Calculated properties

We ran DFT (r2SCAN) on Ba<sub>2</sub>BiTaO<sub>6</sub> [No. 87] (+1.2% [001] uniaxial strain) and found that its strain energy per atom is 1.543 meV atom⁻¹ and its uniaxial stress σ (positive in tension) is 2.565 GPa.
We ran PET-MAD-S 1.6 (machine-learned potential) on IrPdSi<sub>2</sub> [No. 31] ((001) plane strained biaxially by -1.5%) and found that its strain energy per atom is 6.497 meV atom⁻¹ and its half-trace of the in-plane stress tensor (compression negative) is -4.925 GPa.
When layered LCO [R3̄m] ((0001)-plane biaxial strain: +3%) is calculated with DFT-PBE, the strain energy per atom is 17.21 meV atom⁻¹ and the half-trace of the in-plane stress tensor (compression negative) is 11.14 GPa.
We ran DFT-PBE on Y<sub>2</sub>ZrO<sub>5</sub> [No. 15] ((001) plane strained biaxially by +2.25%) and found that its strain energy per atom is 11.11 meV atom⁻¹ and its half-trace of the in-plane stress tensor (compression negative) is 5.370 GPa.
We ran DFT-PBEsol on ordered In<sub>0.25</sub>Ga<sub>0.5</sub>Sc<sub>0.25</sub>N [No. 111] (+2% [100] uniaxial strain) and found that its strain energy per atom is 1.594 meV atom⁻¹ and its uniaxial stress σ (positive in tension) is 2.082 GPa.
When 4H-SiC [P63mc] (+2.4% biaxial strain in the (0001) plane) is calculated with DFT (r2SCAN), the strain energy per atom is 21.07 meV atom⁻¹ and the half-trace of the in-plane stress tensor (compression negative) is 13.49 GPa.
When BiSb3Te6 [R3m] (-3.6% uniaxial strain along [1-100], other dimensions held) is calculated with PET-OMat-S+D3(BJ) (machine-learned potential), the strain energy per atom is 7.857 meV atom⁻¹ and the uniaxial stress σ (positive in tension) is -2.248 GPa.
When KLiTe [P4/nmm] (+3% biaxial strain in the (001) plane) is calculated with DFT-PBEsol, the strain energy per atom is 5.483 meV atom⁻¹ and the half-trace of the in-plane stress tensor (compression negative) is 1.008 GPa.
When ordered W<sub>0.5</sub>Mo<sub>0.5</sub>O<sub>3</sub> [No. 4] (-2.25% [010] uniaxial strain) is calculated with PET-MAD-S 1.6 (machine-learned potential), the strain energy per atom is 1.342 meV atom⁻¹ and the uniaxial stress σ (positive in tension) is -2.836 GPa.
When Co<sub>3</sub>Pt<sub>2</sub>Cu<sub>3</sub> [No. 99] ((001) plane strained biaxially by -2%) is calculated with SevenNet-l3i5 (machine-learned potential), the strain energy per atom is 7.128 meV atom⁻¹ and the half-trace of the in-plane stress tensor (compression negative) is -4.654 GPa.
We ran PET-MAD-S 1.6 (machine-learned potential) on Au<sub>5</sub>Pd<sub>3</sub>Sn<sub>8</sub> [No. 164] ((0001) biaxial strain, ε<sub>∥</sub> = +1.5%, ε<sub>⊥</sub> = 0) and found that its strain energy per atom is 5.591 meV atom⁻¹ and its half-trace of the in-plane stress tensor (compression negative) is 2.632 GPa.
When MoP [No. 194] (+1.5% [1-100] uniaxial strain) is calculated with DFT-PBE, the strain energy per atom is 2.674 meV atom⁻¹ and the uniaxial stress σ (positive in tension) is 3.889 GPa.
When ferberite (FeWO4) [P2/c] (+0.8% uniaxial strain along [001]) is calculated with PET-OMat-S (machine-learned potential), the strain energy per atom is 0.413 meV atom⁻¹ and the uniaxial stress σ (positive in tension) is 1.396 GPa.
When SnSi<sub>6</sub>Ge<sub>7</sub> [No. 5] ((100) plane strained biaxially by +1%) is calculated with DFT-PBEsol, the strain energy per atom is 2.018 meV atom⁻¹ and the half-trace of the in-plane stress tensor (compression negative) is 1.443 GPa.
We ran DFT-PBE on InSc<sub>2</sub>N<sub>3</sub> [No. 164] ((0001) plane strained biaxially by -0.8%) and found that its strain energy per atom is 2.369 meV atom⁻¹ and its half-trace of the in-plane stress tensor (compression negative) is -3.624 GPa.
We ran PET-OMAD-S+D3(BJ) (machine-learned potential) on demicheleite-(I) (BiSI) [No. 62] (+3% [010] uniaxial strain) and found that its strain energy per atom is 2.318 meV atom⁻¹ and its uniaxial stress σ (positive in tension) is 0.881 GPa.